First-principles data

| Crystal | Functional | Remark | ΔH‡ (298 K), one step, relative to separated reactants [kJ mol⁻¹] |
|---|---|---|---|
| the gas-phase reaction Hf(OEt)4 + H2S → Hf(OEt)3(SH) + EtOH | ωB97M(2)//PBE0-D3(BJ) | not checked against measurements; the saddle lies below the separated products; the barrier from the reactants' complex may be much higher | 9.7 |